Simulation summary

*Al(CH3)3Cl + *Cu → *Al(CH3)2Cl + *Cu(CH3) on CuAl(001) (η2, Al/Cu-terminated, cell axes b < c < a) by rev-vdW-DF2 -> aluminum-carbon distance in the activated complex (bond being broken) 3.20 Å, C-Cu bond length in the transition state (forming bond) 1.98 Å, ν‡ (magnitude of the imaginary frequency, fixed slab) 68 cm⁻¹, q_Bader(ads) at the TS -0.88 e, zero-point energy contribution to the forward activation barrier -0.04 eV
reaction Al(iPr-amd)(C2H5)2* → Al(iPr-amd)(C2H5)* + C2H5* on Al-terminated NiAl(100), iPr-amd: N,N'-diisopropylacetamidinate by rev-vdW-DF2 -> aluminum-carbon distance in the activated complex (bond being broken) 3.56 Å, ν‡ (magnitude of the imaginary frequency, fixed slab) 25 cm⁻¹, zero-point energy contribution to the forward activation barrier -0.04 eV